When tetragonal PtPb₄ (space group P4/nbm) is calculated with GGA-PBE, the density is 11.94 g cm⁻³, the ΔE vs. competing phases is -23 meV/atom, the cohesion energy is 3.58 eV per atom and the N(E_F) is 0.55 per eV per atom.

When orthorhombic TcAl₆ (space group Cmcm) is calculated with r²SCAN, the total magnetic moment per atom is 0.00 μ_B/atom.

We ran VASP (PBE) on 4H-C with a thickness of 6 µm and a doping concentration of 5 × 10^16 cm^-3 (remark: an upper limit) and found that its log10 of the tunneling current density at breakdown is -20 A/cm².

When B2 LuIr (space group Pm-3m) is calculated with GGA-PBE, the formation energy is -0.89 eV per atom. When it is measured, the formation enthalpy is -171 kJ/mol, or -0.886 eV/atom (298 K, high temperature calorimetry).

We ran our DFT code (PBEsol) on Si: the Si(001) surface with 4 Cl added and 2 Si removed, structure 87a647 and found that its E_rel (start = 0) is -0.39 eV.

When the (0 0 1) orthorhombic CdSnO₃ surface (space group Pnma) is calculated with r2SCAN+rVV10, the ionisation potential from a semi-local functional is 6.44 eV and the electron affinity (semilocal DFT) is 4.79 eV.

We ran HSE on Li3ErCl6 (space group P321) (remark: 4f levels left out) and found that its calculated E_g^dir is 6.65 eV.

When GaSb containing 10^19 Zn atoms/cm³, grown at 700 °C and anion richness 1 (0 = anion-poor, 1 = anion-rich) is calculated with HSE (33% exact exchange) with PBEsol spin-orbit shift, the acceptor energy level is 0.0106 eV.

When orthorhombic Cs₂SnCl₄ (space group Fmm2) is calculated with HSE, the calculated band gap is 2.45 eV.

We ran r2SCAN+rVV10 on the (1 0 0) beta-TaON surface and found that its ionization potential (IP) is 7.05 eV.

When RbTa(BO3)2 (space group R-3) is calculated with r2SCAN, with faces that PET-OMat relaxed and DFT didn't, the formation energy ΔE_f of a 5 nm nanocrystal, based on slabs optimized with a machine-learning force field alone is -2.702 eV per atom.

When Cu: the Cu(111) surface with 1 Cu, 2 O and 1 S added, structure d87a44 is calculated with our DFT code (PBEsol), the E_rel (start = 0) is -0.54 eV.